{"compound": "Y₈GaTe₄S₃", "space_group": "R3̄m", "method": "OFR2", "DOS near E_F (about ±0.4 eV) [states/eV per atom]": 0.385}
{"compound": "CaSn₂O₃", "space_group": "Pnma", "method": "SevenNet-0+D3(BJ) (machine-learned potential)", "heat of formation [eV per atom]": -1.95}